Compound; Symmetry; Theory; Modulus of elasticity in shear [GPa]; Tensile modulus [GPa]
Mn2Ag3; P4/m, #83; r2SCAN; 34; 91
LaSbS; Pnma, #62; r2SCAN; 45; 111
SrPtGe3; I4mm, #107; r2SCAN; 39; 102
Bi5Cu4S10; C2/m, #12; r2SCAN; 22; 57
Co3AgN; Pm-3m, #221; r2SCAN; 91; 236
In2Ru2O7; Fd-3m; r2SCAN; 91; 239
Dy3HfN4; Cmmm, #65; r2SCAN; 151; 364
CrZr2O6; P-1, #2; r2SCAN+U+rVV10; 116; 300
TaPd5; Cmmm, #65; r2SCAN; 80; 211
SrS2; I4/mcm, #140; r2SCAN+rVV10; 33; 83
Nb2B; I4/mcm, #140; r2SCAN; 156; 381
Ti7Co3; P63mc, #186; r2SCAN; 32; 88
ZrAsS; P4/nmm, #129; r2SCAN+rVV10; 44; 119
Sc4SiSe3; I4/mmm; r2SCAN+rVV10; 58; 142
TaAlB4; P6/mmm, #191; r2SCAN; 186; 443
CuGe2P3; Cc; r2SCAN; 59; 146
Cu2SnTe2Se; Imm2, #44; r2SCAN+rVV10; 23; 60
Hf3Zr2Ni2; C2/c, #15; r2SCAN; 34; 94
Tl3AgTe2; P21/c, #14; r2SCAN+rVV10; 10; 28
Sr7AgRu8F48; P-1, #2; r2SCAN; 21; 55
Sc4Se3S; Cmmm, #65; r2SCAN+rVV10; 49; 125
BiAlO2; P63/mmc, #194; r2SCAN; 48; 130
Hf2ZrIrN; Cmcm, #63; r2SCAN; 92; 237
MnPt7Ge2; I4/mmm, #139; r2SCAN; 63; 171